First-principles data

We ran r2SCAN+rVV10 on a polar Pca2_1 ZrO$_{2}$(001) slab between the (110) faces of two molybdenum electrodes shorted together (8 cation planes thick, bcc Mo strained to fit the film, abrupt single-domain model, polarization counted from cubic fluorite, with 1/2 H added for each outermost cation at its top interface, polarized away from the top interface, at the interface that the polarization points away from) (remark: not checked against measurements) and found that its Δz$_{max}$ of the film's O beyond its outermost cations is 1.41 Å. We ran r2SCAN+rVV10 on a polar Pca2_1 HfO$_{2}$(111) slab between the (0001) faces of two ruthenium electrodes shorted together (6 cation planes thick, hcp Ru strained to fit the film, abrupt single-domain model, polarization counted from cubic fluorite, with 1/2 N added for each outermost cation at its top interface, polarized toward the top interface, at the interface that the polarization points toward) (remark: not checked against measurements) and found that its Δz$_{max}$ of the film's O beyond its outermost cations is 0.93 Å.